When In3CuPd4 (P4/mmm, tetragonal) is calculated with PET-MAD-S 1.6 (machine-learned potential), the Hill shear modulus is 25.58 GPa, the isotropic Young's modulus in the Voigt–Reuss–Hill (VRH) scheme is 71.75 GPa, the C11 is 126.7 GPa, the C12 is 119.5 GPa, the C13 is 117.3 GPa and the C33 is 143.1 GPa.
We ran Stillinger-Weber (force field) on ZnHg3Se2Te2 (Pmm2, orthorhombic) and found that its Hill shear modulus is 17.88 GPa, its isotropic Young's modulus in the Voigt–Reuss–Hill (VRH) scheme is 47.96 GPa, its Poisson's ratio (Voigt–Reuss–Hill average) is 0.341, its polycrystalline longitudinal sound velocity is 3.116 km s⁻¹, its isotropic aggregate VS is 1.530 km s⁻¹ and its elastic-constant Debye temperature TD is 165.8 K.